CaMg2Ga2 [I4/mmm, #139] by r²SCAN -> unscreened plasma energy of free electrons 5.28 eV, least unscreened plasma energy over polarisations 5.03 eV, lowest plasmon 12.35 eV, plasmonic quality −ε1/ε2 at 633 nm 0.81, sunlight absorbed by an opaque piece 38 %, daylight through a 10 nm film 32 %
La4ScGa5 [P4/mmm, #123] by r²SCAN -> unscreened plasma energy of free electrons 3.23 eV, least unscreened plasma energy over polarisations 2.34 eV, lowest plasmon 12.72 eV, plasmonic quality −ε1/ε2 at 633 nm 0.13, sunlight absorbed by an opaque piece 39 %, daylight through a 10 nm film 18 %
YPdPt2Si2 [P-3m1] by r²SCAN -> unscreened plasma energy of free electrons 5.09 eV, least unscreened plasma energy over polarisations 1.57 eV, lowest plasmon 18.25 eV, plasmonic quality −ε1/ε2 at 633 nm 0.51, sunlight absorbed by an opaque piece 39 %, daylight through a 10 nm film 39 %
CaMg7 [Fm-3m, #225] by r²SCAN -> unscreened plasma energy of free electrons 7.16 eV, lowest plasmon 10.44 eV, plasmonic quality −ε1/ε2 at 633 nm 4.7, sunlight absorbed by an opaque piece 10 %, daylight through a 10 nm film 41 %, mean interband ε2 from 800 to 2500 nm 28
Ir2AgB2 [I4/mmm, #139] by r²SCAN -> unscreened plasma energy of free electrons 5.03 eV, least unscreened plasma energy over polarisations 1.63 eV, lowest plasmon 18.37 eV, sunlight absorbed by an opaque piece 41 %, daylight through a 10 nm film 16 %, width of hyperbolic range 0.52 eV
SrPd2InSi [P4/nmm, #129] by r²SCAN -> unscreened plasma energy of free electrons 4.98 eV, least unscreened plasma energy over polarisations 4.16 eV, lowest plasmon 12.80 eV, plasmonic quality −ε1/ε2 at 633 nm 1.3, sunlight absorbed by an opaque piece 30 %, daylight through a 10 nm film 45 %
MgPt2Sn2 [C2/m] by r²SCAN -> unscreened plasma energy of free electrons 4.96 eV, least unscreened plasma energy over polarisations 3.68 eV, lowest plasmon 13.04 eV, plasmonic quality −ε1/ε2 at 633 nm 0.08, sunlight absorbed by an opaque piece 44 %, daylight through a 10 nm film 27 %
Pd2In2Sn [Pmmn] by r²SCAN -> unscreened plasma energy of free electrons 5.84 eV, least unscreened plasma energy over polarisations 4.69 eV, lowest plasmon 12.32 eV, plasmonic quality −ε1/ε2 at 633 nm 0.49, sunlight absorbed by an opaque piece 32 %, daylight through a 10 nm film 23 %
ScIrPtZn [Pmmm, #47] by r²SCAN -> unscreened plasma energy of free electrons 4.13 eV, least unscreened plasma energy over polarisations 3.92 eV, lowest plasmon 13.63 eV, plasmonic quality −ε1/ε2 at 633 nm 0.04, sunlight absorbed by an opaque piece 41 %, daylight through a 10 nm film 18 %
NiOBr [P4/nmm] by r2SCAN+U+rVV10 -> unscreened plasma energy of free electrons 6.09 eV, least unscreened plasma energy over polarisations 0.06 eV, lowest plasmon 3.56 eV, width of clear window above plasmon 0.16 eV, plasmonic quality −ε1/ε2 at 633 nm 8.5, sunlight absorbed by an opaque piece 33 %
La2Zn2Ge [C2/m, #12] by r²SCAN -> unscreened plasma energy of free electrons 1.59 eV, least unscreened plasma energy over polarisations 1.40 eV, lowest plasmon 12.68 eV, sunlight absorbed by an opaque piece 42 %, daylight through a 10 nm film 18 %, width of hyperbolic range 0.00 eV
Ba2Cd [I4/mmm, #139] by r2SCAN+rVV10 -> unscreened plasma energy of free electrons 3.45 eV, least unscreened plasma energy over polarisations 3.11 eV, lowest plasmon 7.32 eV, plasmonic quality −ε1/ε2 at 633 nm 0.79, sunlight absorbed by an opaque piece 43 %, daylight through a 10 nm film 51 %
ordered Pd3In0.75Al0.25 [P4/mmm, #123] by r²SCAN -> unscreened plasma energy of free electrons 4.96 eV, least unscreened plasma energy over polarisations 4.74 eV, plasmonic quality −ε1/ε2 at 633 nm 0.31, sunlight absorbed by an opaque piece 36 %, daylight through a 10 nm film 19 %, width of hyperbolic range 0.00 eV
Sr2Pt4AgAs3 [P-4m2] by r²SCAN -> unscreened plasma energy of free electrons 4.26 eV, least unscreened plasma energy over polarisations 3.67 eV, lowest plasmon 13.45 eV, sunlight absorbed by an opaque piece 49 %, daylight through a 10 nm film 32 %, width of hyperbolic range 0.00 eV
Y2Rh5SnSi2 [P4/mbm, #127] by r²SCAN -> unscreened plasma energy of free electrons 3.78 eV, least unscreened plasma energy over polarisations 2.52 eV, lowest plasmon 17.87 eV, sunlight absorbed by an opaque piece 47 %, daylight through a 10 nm film 32 %, width of hyperbolic range 0.00 eV
V2FeRu3 [P4/mmm] by r²SCAN -> unscreened plasma energy of free electrons 3.91 eV, least unscreened plasma energy over polarisations 3.19 eV, lowest plasmon 10.57 eV, sunlight absorbed by an opaque piece 38 %, daylight through a 10 nm film 9 %, width of hyperbolic range 0.00 eV
CoPd2 [I4/mmm, #139] by r²SCAN -> unscreened plasma energy of free electrons 6.53 eV, least unscreened plasma energy over polarisations 5.80 eV, lowest plasmon 8.24 eV, plasmonic quality −ε1/ε2 at 633 nm 0.58, sunlight absorbed by an opaque piece 29 %, daylight through a 10 nm film 20 %
ZrNiPdSn [F-43m, #216] by r²SCAN -> unscreened plasma energy of free electrons 3.99 eV, lowest plasmon 14.55 eV, sunlight absorbed by an opaque piece 51 %, daylight through a 10 nm film 27 %, mean interband ε2 from 800 to 2500 nm 21
Sc2ZrIr9 [P4/mmm, #123] by r²SCAN -> unscreened plasma energy of free electrons 5.86 eV, least unscreened plasma energy over polarisations 5.55 eV, lowest plasmon 13.04 eV, plasmonic quality −ε1/ε2 at 633 nm 0.23, sunlight absorbed by an opaque piece 34 %, daylight through a 10 nm film 19 %
Y4Ni3Ge8 [Pmm2, #25] by r²SCAN -> unscreened plasma energy of free electrons 4.03 eV, least unscreened plasma energy over polarisations 2.16 eV, lowest plasmon 16.14 eV, sunlight absorbed by an opaque piece 46 %, daylight through a 10 nm film 25 %, width of hyperbolic range 0.00 eV
Mg2Zn3Ga8 [C2/m] by r²SCAN -> unscreened plasma energy of free electrons 4.69 eV, least unscreened plasma energy over polarisations 4.03 eV, lowest plasmon 13.38 eV, plasmonic quality −ε1/ε2 at 633 nm 0.37, sunlight absorbed by an opaque piece 27 %, daylight through a 10 nm film 9 %
ThRu4B4 [I41/acd, #142] by r²SCAN -> unscreened plasma energy of free electrons 1.46 eV, least unscreened plasma energy over polarisations 1.29 eV, lowest plasmon 17.99 eV, sunlight absorbed by an opaque piece 44 %, daylight through a 10 nm film 16 %, width of hyperbolic range 0.00 eV
Mg2Pd3In2 [R-3m, #166] by r²SCAN -> unscreened plasma energy of free electrons 5.82 eV, least unscreened plasma energy over polarisations 4.06 eV, lowest plasmon 11.62 eV, plasmonic quality −ε1/ε2 at 633 nm 1.3, sunlight absorbed by an opaque piece 28 %, daylight through a 10 nm film 43 %
Y2Pd6Ge [P-3m1, #164] by r²SCAN -> unscreened plasma energy of free electrons 4.27 eV, least unscreened plasma energy over polarisations 2.98 eV, lowest plasmon 10.65 eV, sunlight absorbed by an opaque piece 42 %, daylight through a 10 nm film 22 %, width of hyperbolic range 0.00 eV